{"formula": "bare α-Al2O3(0001)", "case": "surface Al atom (bonded to 3 O, and to C of the adsorbate; 0.5 Å above the adsorbate-free surface's top heavy atom) beside reacted AlMe2(OiPr) (split into C4H10AlO (on Al and O) and CH3 (on Al)), coverage 0.73 per nm²", "xc": "HSE06 ΔSCF on r2SCAN+rVV10 geometries", "remark": "its lab check passed, but had no case like this; its calibration, in a metal, may not carry over; other products may be lower", "EB(Al 2p3/2) (adsorbate-free surface E_vac = 0, calibrated to one experimental line) [eV]": 77.99}